{"compound": "δ-CsSnI3", "method": "revPBE", "theoretical least direct gap [eV]": 2.34}
{"compound": "BaHgS2", "space_group": "Pmc21", "system": "structure relaxed with r2SCAN+rVV10", "method": "an optimally tuned hybrid with spin-orbit coupling", "theoretical least direct gap [eV]": 2.42}
{"compound": "Ba2BiInSe5", "space_group": "Cmc21", "system": "structure relaxed with r2SCAN+rVV10", "method": "HISS", "theoretical least direct gap [eV]": 2.41}
{"compound": "melilite-type Sr2MgSi2O7", "method": "r²SCANh", "theoretical least direct gap [eV]": 6.44}
{"compound": "KIn(TeO3)2", "space_group": "Pnma", "system": "at the r²SCAN equilibrium geometry", "method": "G₀W₀@r²SCAN", "theoretical least direct gap [eV]": 5.03}
{"compound": "calcium ferrite-type SrIn2O4", "system": "at the r²SCAN equilibrium geometry", "method": "evGW0", "theoretical least direct gap [eV]": 4.09, "lab value": "band gap = 3.6 eV (tunnel structure)"}
{"compound": "cubic Mg2Ge", "system": "at the r²SCAN equilibrium geometry", "method": "evGW0", "theoretical least direct gap [eV]": 1.97, "lab value": "smallest direct gap = 1.64 eV"}
{"compound": "chalcopyrite CuGaTe2", "space_group": "I-42d", "system": "on the r2SCAN+rVV10 structure", "method": "DD-RSH-CAM with spin-orbit coupling", "theoretical least direct gap [eV]": 1.47, "lab value": "band gap = 1.24 eV (chalcopyrite, direct)"}